DFT results

We ran DD-r²SCANH with spin-orbit coupling on molybdomenite (O$_{3}$PbSe) and found that its theoretical band gap is 4.72 eV. Measurements on it find a band gap of 3.17 eV. When Fe$_{4}$Te$_{5}$ (P2/c, no. 13) (double counting: fixed, bands: r2scan, kelvin: 600) is calculated with r²SCAN+DMFT at 600 K with a fixed double counting, the resistivity's change with a tenth of the assumed scattering rate is 1 %, the paramagnet's power factor at 600 K by DMFT is 1.0 μW/(cm K²) and the paramagnet's electronic thermal conductivity at 600 K by DMFT is 3.4 W/(m K). When CuGaGe$_{4}$Ni$_{4}$Ti$_{5}$ (R3m, no. 160) (temperature: 300) is calculated with r2SCAN meta-GGA, the lattice thermal conductivity in its best direction at 300 K by the Boltzmann equation in r2SCAN is 19.64 W/(m K), the mean lattice thermal conductivity with one isotope of each element at 300 K by the Boltzmann equation in r2SCAN is 20.16 W/(m K), the share of the heat-carrying phonons' scattering that is by four-phonon collisions at 300 K by the Boltzmann equation in r2SCAN is 3.3 %, the free path beyond which half of the heat is carried at 300 K by the Boltzmann equation in r2SCAN is 53.4 nm, the lattice thermal conductivity along a at 300 K by the Boltzmann equation in r2SCAN is 19.64 W/(m K) and the lattice thermal conductivity along b at 300 K by the Boltzmann equation in r2SCAN is 19.64 W/(m K). We ran HSE06 hybrid DFT on ordered AgGa$_{0.5}$Al$_{0.5}$Te$_{2}$ (I$\bar{4}$2m, no. 121) and found that its theoretical band gap is 0.91 eV. When BeCu$_{2}$Se$_{4}$Ti (P$\bar{4}$2m, no. 111) (temperature: 300) is calculated with Boltzmann equation in PET-MAD, on a structure that the potential relaxed and DFT didn't, the share of the lattice thermal conductivity that is tunnelling between modes at 300 K by the Boltzmann equation in a learned potential is 1.01 %, the share of the heat-carrying phonons' scattering that is by four-phonon collisions at 300 K by the Boltzmann equation in a learned potential is 12.0 %, the free path beyond which half of the heat is carried at 300 K by the Boltzmann equation in a learned potential is 87.0 nm, the lattice thermal conductivity along a at 300 K by the Boltzmann equation in a learned potential is 5.25 W/(m K), the lattice thermal conductivity along b at 300 K by the Boltzmann equation in a learned potential is 5.25 W/(m K) and the lattice thermal conductivity along c at 300 K by the Boltzmann equation in a learned potential is 6.81 W/(m K). When O$_{10}$Sn$_{3}$Ti$_{2}$ (Pca2$_{1}$, no. 29) is calculated with r2SCAN meta-GGA, the density is 5.93 g/cm³, the energy above competing phases is 20 meV/atom and the cohesive energy is 5.60 eV/atom. When Hf$_{18}$Li$_{5}$MgN$_{24}$ (P$\bar{3}$m1, no. 164) (wavelength: 633, thickness: 10) is calculated with DFT (PBEsol), the least plasma energy over polarisations is 5.24 eV, the ratio of the second-greatest to the greatest of the three principal plasma energies is 1, the width of the clear window above the lowest plasmon is 0.48 eV, the reflectance at 633 nm is 3 %, the plasmonic quality −ε1/ε2 at 633 nm is 0.00 and the lightness L* is 42. When the (114) surface of α-HgI2 (P42/nmc) is calculated with r²SCAN+rVV10, the surface energy is 0.20 J/m2. We ran r2SCAN meta-GGA on O$_{4}$PtZn$_{2}$ (P2/c, no. 13) and found that its formation energy is -1.23 eV/atom. We ran r2SCAN meta-GGA on the (10$\bar{1}$) C$_{5}$S$_{7}$Sc$_{12}$ surface (P2/m, no. 10) and found that its surface energy is 0.92 J/m2. We ran HSEsol on CaI2Cl4 (Imma) (remark: without LO-TO splitting) and found that its highest zone-center phonon is 299 cm-1. We ran r2SCAN meta-GGA on BiIn$_{2}$S$_{4}$ (P4/nnc, no. 126) (remark: without LO-TO splitting) and found that its highest zone-center phonon is 351 cm-1. We ran r2SCAN meta-GGA on the (3$\bar{1}$$\bar{2}$1) ordered Mg$_{0.75}$Zn$_{0.25}$O$_{2}$ surface (R$\bar{3}$, no. 148) and found that its surface energy is 1.42 J/m2. We ran HSE06 hybrid DFT on GeSbSe (C2/m) and found that its theoretical band gap is 0.54 eV. When Ba$_{3}$C$_{6}$F$_{2}$N (R3m, no. 160) is calculated with r2SCAN meta-GGA, the magnetic moment is 0.00 μB/atom. When Cu$_{3}$Ge$_{2}$LiO$_{6}$ (R$\bar{3}$c, no. 167) is calculated with r2SCAN meta-GGA, the magnetic moment is 0.00 μB/atom.